[LDA (VWN)] SnSiO4 [Cmmm]: computed band gap = 2.14 eV
[DFT-PBEsol] BaScSe2F [P4/mmm]: elastic Debye temperature = 328.1 K
[DFT (r2SCAN)] Ti3Fe2Zn [P4/mmm], P = 2.5 GPa (remark: without LO-TO splitting): highest zone-center phonon = 363 cm-1
[EAM (force field)] D022 TaAl3, +0.75% [100]/[001] shear strain (remark: without LO-TO splitting): highest zone-center phonon = 278 cm-1
[DFT (r2SCAN)] Al2PSb [R3m], P = 3 GPa: change in volume = -3.940 %
[DFT (r2SCAN)] NbPtGe [P6_3mc]: resistivity times mean free path, ρλ (along c) = 11.96 10⁻¹⁶ Ω m²
[hybrid DFT (HSE06)] MoCu2 [Fd-3m]: density of states within about 0.2 eV of the Fermi level = 0.638 states/eV per atom
[DFT (r2SCAN)] Sr2AuBi [Fm-3m] (remark: without LO-TO splitting): highest zone-center phonon = 116 cm-1
[DFT (r2SCAN)] SbCrF6 [R-3] (remark: doubtful: two programs disagree under PBEsol): volume = 14.4 Å³/atom
[r2SCAN+D3(BJ)] K2RuO2Cl4 [I4/mmm] (remark: doubtful): hole mass (harmonic mean over directions) = 2.693 m_e
[PBEsol+DMFT] Sr2RuRhFe2Si4 [C222]: largest lasting moment of a d shell in the paramagnet = 0.435 μB, largest instantaneous moment of a d shell = 1.763 μB, mass enhancement of the quasiparticles = 1.375
[DFT-PBEsol] CdSiBi2 [I-42d], +1% uniaxial deformation along [100]: lowest optical phonon at the zone centre (negative if imaginary) = 11.35 cm⁻¹